Simulation summary

| Compound | System | Theory | Remark | Energy of the molecule beside the bond before it reacts (relative to the free gas and the empty glass) [eV] |
|---|---|---|---|---|
| fluorine-doped silicate glass (SiOF) with 7 at% F (Si36F8O68 supercell) | reaction Si-O + HF → Si-F + H-O of one molecule with one Si-O bond, at one 1.62 Å bond picked as typical, with the attacked Si bonded to 4 O, and the leaving O to 2 Si at an angle of 142° to the bond | r2SCAN+rVV10 | not checked against measurements; the glass is a bond-switching model | -0.50 |
| amorphous SiCN:H with a hydrogen content of 39 at.% (simulation cell Si36N22C28H54) | reaction Si-C + HBr → Si-Br + H-C of one molecule with one Si-C bond, at one 1.89 Å bond picked for a low transition state, with the attacked Si bonded to 1 H, 2 N and 1 C, and the leaving C to 1 H and 3 Si at angles of 99°, 112° and 124° to the bond | PBE0-D3(BJ) on r2SCAN+rVV10 geometries | not checked against measurements; the glass is a bond-switching model | -0.53 |
| organosilicate glass (SiCOH) with two methyl groups to three Si (modelled as Si27C18O45H54) | reaction Si-CH3 + CH3OH → Si-OCH3 + CH4 of one molecule with one Si-CH3 bond, at one 1.83 Å bond picked as typical, with the attacked Si bonded to 3 O and 1 C, and the leaving C to 3 H and 1 Si at angles of 108°, 111° and 113° to the bond | PBE0-D3(BJ) on r2SCAN+rVV10 geometries | not checked against measurements; the glass is a bond-switching model | 0.02 |